When Na5Ce2F12 in C2/m is calculated with r2SCAN+U, the first-neighbor distance r(Ce–F) is 2.21 angstrom and the first-neighbor distance r(Na–F) is 2.23 angstrom.

We ran DFT (r2SCAN) on RhSnSb in P2_1/c and found that its optical reflectivity R at 450 nm is 54 %, its optical reflectivity R at 550 nm is 50 %, its optical reflectivity R at 633 nm is 47 % and its optical reflectivity R at 650 nm is 46 %.

We ran DFT (r2SCAN) on CeCrPO in P4/nmm and found that its per-atom electron population of the occupied Ce(5d) states is 1.6, its occupied Ce 5d band centre relative to EF is -4.53 eV, its per-atom electron population of the occupied Ce(4f) states is 1.1, its occupied Ce 4f band centre relative to EF is -1.26 eV, its per-atom electron population of the occupied Cr(3d) states is 5.0 and its occupied Cr 3d band centre relative to EF is -2.18 eV.

When Pt2O3 in Cmmm is calculated with DFT (r2SCAN), the worst-axis resistivity scaling figure of merit ρ0 × λ is 67.7 ×10⁻¹⁶ Ω m².

When Ba3MgGa4 in Pmmn is calculated with DFT (r2SCAN), the L* (CIELAB colour) is 79, the a* is -1, the colour coordinate b* is 3 and the CIELAB chroma C* is 3.

When ZnBeSe2 in Cm is calculated with DFT (r2SCAN), the calculated bandgap energy is 3.02 eV.

When HfPdAg in C2/m is calculated with DFT (r2SCAN), the worst-axis resistivity scaling figure of merit ρ0 × λ is 19.8 ×10⁻¹⁶ Ω m².

We ran DFT (r2SCAN) on BaRhSi3 in I4mm and found that its L* (CIELAB colour) is 76, its a* is 4, its colour coordinate b* is 8 and its CIELAB chroma C* is 9.

When Sr2Au4Zn3Al in P-4m2 is calculated with DFT (r2SCAN), the absolute value of the nuclear quadrupole coupling constant of aluminum is 0.440 MHz and the Al NQR frequency ν_NQR (highest line) is 0.132 MHz.

When ZrIrPdGa in F-43m is calculated with DFT (r2SCAN), the interband ε2 at 3 eV is 15 and the interband ε2 at 5 eV is 16.

We ran DFT (r2SCAN) on Nb4VW5 in P4/mmm and found that its density of electronic states at εF is 0.66 per eV per atom.

When InSnS3 in P-31m is calculated with hybrid DFT (HSE06), the calculated bandgap energy is 1.00 eV.